- lithium manganese iodide LiMnI3 (C2/m, monoclinic): r²SCAN+U+rVV10 mean electron mass 3.40 m_e
- thallium bismuth plutonium selenide Tl3BiPu2Se6 (C2/m, monoclinic): r²SCAN+rVV10 shifted to the HSE06 gap refractive index at long wavelengths 3.03, electronic permittivity 9.16, refractive index at 589 nm 3.51, birefringence at long wavelengths 0.044, birefringence at 589 nm 0.176, onset of direct absorption at 1 per μm 1.56 eV
- La-Ni-Ir compound LaNiIr (C2/m, monoclinic): r2SCAN interband ε2 (3 eV) 17, interband ε2 (5 eV) 9.7
- Cr2Ni6Pd (C2/m): r2SCAN energy of formation 0.04 eV/atom
- AgZn2WO6 (C2/m): r2SCAN field gradient Vzz (Ag) -4.43 ×10²¹ V/m², field gradient's asymmetry (Ag) 0.55, field gradient Vzz (Zn) -5.93 ×10²¹ V/m², field gradient's asymmetry (Zn) 0.79, quadrupole coupling size (Zn) 17.5 MHz, highest NQR line (Zn) 4.79 MHz
- sodium calcium lanthanum hydride NaCaLaH6 (P3, trigonal): r2SCAN electron mass (in the ab plane) 1.6 m_e, electron mass (along c) 0.85 m_e
- Mn-Co-Rh compound Mn6Co5Rh (Immm, orthorhombic): r2SCAN resistivity times mean free path along worst axis 9.88 ×10⁻¹⁶ Ω m², spin polarisation of current 68 %
- Cu-Au-Zn compound Cu2AuZn (P4/mmm, tetragonal): r2SCAN mean Bader basin volume (Cu) 11.8 Å³, mean Bader basin volume (Au) 18.9 Å³, mean Bader basin volume (Zn) 11.6 Å³
- Ho2Nb3Ge4 (Pnma): r2SCAN nearest neighbours (Ge–Ge) 2.60 Å, nearest neighbours (Nb–Ge) 2.63 Å, nearest neighbours (Ho–Ge) 2.84 Å
- scandium phosphide Sc5P3 (P6_3/mcm, hexagonal): r2SCAN wavelength (dip in reflectance) 500 nm, reflectance (dip in reflectance) 31 %
- potassium praseodymium erbium selenide K2PrErSe4 (P2/m, monoclinic): r²SCAN+rVV10 nearest neighbours (Er–Se) 2.86 Å, nearest neighbours (Pr–Se) 2.97 Å, nearest neighbours (K–Se) 3.24 Å
- C18H20Au2N8 (P-1, triclinic): r²SCAN+rVV10 mean Bader charge (Au) 0.30 e, mean Bader charge (C) 0.41 e, mean Bader charge (N) -1.37 e, mean Bader charge (H) 0.15 e
- Zr2Pd2Cu2InGa (P-4m2, tetragonal): r2SCAN electrons per atom (filled shells, Zr 4d) 3.1, band centre from the Fermi level (filled shells, Zr 4d) -2.47 eV, electrons per atom (filled shells, Pd 4d) 9.2, band centre from the Fermi level (filled shells, Pd 4d) -3.65 eV, electrons per atom (filled shells, Cu 3d) 9.7, band centre from the Fermi level (filled shells, Cu 3d) -3.22 eV
- titanium indium carbide Ti2In2C (R-3m, rhombohedral): r2SCAN states at the Fermi level 0.41 per eV per atom
- Ba-Ag-Au compound Ba7Ag4Au (Cm, monoclinic): r2SCAN states at Fermi level with spin-orbit coupling 0.71 per eV per atom
- KPbNpCl6 (P-31c): r²SCAN+U field gradient Vzz (Cl) -4.61 ×10²¹ V/m², field gradient's asymmetry (Cl) 0.63, quadrupole coupling size (Cl) 9.12 MHz, highest NQR line (Cl) 4.85 MHz
- strontium bismuth americium oxide Sr2BiAmO6 (P2_1/c, monoclinic): r2SCAN volume 15.6 Å³/atom
- chromium uranium nitride CrU2N3 (Immm, orthorhombic): r2SCAN field gradient Vzz (Cr) -7.87 ×10²¹ V/m², field gradient's asymmetry (Cr) 0.28, quadrupole coupling size (Cr) 28.5 MHz, highest NQR line (Cr) 14.4 MHz
- tantalum vanadium boride Ta3VB8 (P6/mmm, hexagonal): r2SCAN interband ε2 (3 eV) 7.7, interband ε2 (5 eV) 9.0
- Sc-Mo compound ScMo4 (I4/m, tetragonal): r2SCAN plasma frequency 5.13 eV, rms Fermi velocity 4.45 ×10⁵ m/s, resistivity times mean free path 9.19 ×10⁻¹⁶ Ω m², lowest plasma frequency 4.92 eV, highest plasma frequency 5.54 eV, resistivity times mean free path along best axis 8.16 ×10⁻¹⁶ Ω m²
- Sc-Mg-In compound ScMg2In (Cmcm, orthorhombic): r2SCAN elastic constant (C11) 125 GPa, elastic constant (C12) 29.4 GPa, elastic constant (C13) 21.2 GPa, elastic constant (C22) 97.4 GPa, elastic constant (C23) 31.9 GPa, elastic constant (C33) 117 GPa
- cesium titanium sulfide Cs4Ti3S14 (C2/c, monoclinic): r²SCAN+rVV10 mean electron mass 2.10 m_e
- Mn-Pt-Al compound MnPt4Al3 (R-3m, rhombohedral): r2SCAN interband ε2 (3 eV) 10, interband ε2 (5 eV) 6.7
- Mo3Te2Se7Br10 (P-1, triclinic): r²SCAN+rVV10 calculated band gap 1.74 eV